{"formula": "periclase (magnesium monoxide)", "case": "(110) slab, 6.0 Å thick film", "xc": "PBE0@PBE", "ionization potential [eV]": 6.4, "experimental value": "MgO (Fm-3m): ionisation energy = 6.7 eV (MIES)"}
{"formula": "rock salt sodium fluoride", "sg": "Fm3̄m, no. 225", "xc": "r2SCANh", "calculated energy gap [eV]": 8.0, "experimental value": "band gap = 11.6 eV (NaCl structure)"}
{"formula": "HfTi₅N₆(100) surface", "sg": "C2/m, no. 12", "case": "6.5 Å thick film", "xc": "DFT (PBE)", "specific surface energy [J m-2]": 1.5}
{"formula": "Cu₂Au₇Zn₃", "sg": "P6̄2m, no. 189", "xc": "DFT (PBE)", "mean atomic volume [Å³/atom]": 16}